formula; symmetry; system; theory; remark; classical capture barrier from the configuration-coordinate curves (electron capture at charge +3) [eV]
monoclinic HfO2; P21/c; N on O's site next to a vacancy of O, on the O site with 3 Hf neighbours at a mean 2.08 Å and the O site with 3 Hf neighbours at a mean 2.08 Å, net spin 0 μB at charge +3 and 1 μB at charge +2, in a metastable form at charge +3; DFT (r2SCAN); "one charge is never the lowest (negative U); the carrier changes its orbital on the way; one vibration describes it poorly; from an extrapolated curve; such barriers missed their lab check, and real ones can be far lower"; 0.02